Simulation summary

When a neutral vacant rhodium site (VRh) in Rh₂BaF₁₂ (P1̄) (30-atom cell, from the pure elements) is calculated with rVV10, the E_form is 10.19 eV.
When a neutral In vacancy (site 5 of 5) in In5GaP4Sb2 (P3m1) (36-atom cell, from the pure elements) is calculated with vdW-DF (remark: doubtful: it includes the strain energy of another functional's geometry), the E_form is 0.12 eV.
We ran r2SCAN on neutral carbon in an interstitial position (Cᵢ) in MoNb₂Si₂ (P4/mbm) (30-atom cell, from the pure elements) and found that its E_form is 0.72 eV.
When a neutral niobium-on-tantalum antisite (NbTa) (site 2 of 2) in Nb₂TaCN₂ (P3m1) (48-atom cell, from the pure elements) is calculated with PBEsol, the E_form is -0.05 eV.
When a neutral vacant tin site (VSn) (site 2 of 5) in Sn₅S₆Se₄ (P3m1) (45-atom cell, from the pure elements) is calculated with r2SCAN (remark: doubtful: it includes the strain energy of another functional's geometry), the E_form is 2.99 eV.
We ran r2SCAN+rVV10 on a neutral vacant oxygen site (VO) (site 1 of 8) in Fe₄La₃CaO₁₂ (Pm) (40-atom cell, from the pure elements) (remark: doubtful: it includes the strain energy of another functional's geometry) and found that its E_form is 3.70 eV.
When a neutral vacant germanium site (VGe) (site 1 of 9) in Ge₉Si₇ (R3m) (48-atom cell, Ge-rich) is calculated with PBEsol (remark: doubtful), the E_form is 2.12 eV.
When neutral hydrogen in an interstitial position (Hᵢ) in Pd₆Ba₂BAs (C2/m) (30-atom cell, from the pure elements) is calculated with LDA (remark: doubtful: it includes the strain energy of another functional's geometry), the E_form is -0.57 eV.